Calculated properties

| formula | space group | theory | calculated band gap [eV] | experiment |
|---|---|---|---|---|
| Na₂RuTaO₆ | R3, #146 | DFT (r2SCAN) | 1.58 | - |
| ReN₂Cl₃ | Cm, #8 | r2SCAN+rVV10 | 1.36 | - |
| CsK2Sb | Fm-3m | hybrid DFT (HSE06) | 1.77 | band gap = 1.0 eV |
| Cs2Te | Fm-3m | hybrid DFT (HSE06) | 2.57 | Cs2Te (Pnma): band gap = 3.2 eV (p-type) |